ordered Hf0.5Zr0.5O2 [P21], substitutional S on the O site (SO), ordered alloy, 2a site coordinated by 2 Zr, 1 Hf and 1 O at an average distance of 2.21 Å
functional: HSE06
nearest-neighbour S–Zr distance, charge state -1: 2.35 Å
Δr(S) from the lattice site, q = -1: 0.41 Å
nearest-neighbour S–Zr distance, charge state -2: 2.38 Å
Δr(S) from the lattice site, q = -2: 0.32 Å

m-zirconium dioxide, substitutional S on the O site (SO), at the 4e position, surrounded by 3 zirconium and 1 oxygen atoms averaging 2.21 Å away
functional: DD-RSH-CAM
nearest-neighbour S–Zr distance, charge state 0: 2.40 Å
Δr(S) from the lattice site, q = 0: 0.79 Å
nearest-neighbour S–Zr distance, charge state -2: 2.40 Å
Δr(S) from the lattice site, q = -2: 1.10 Å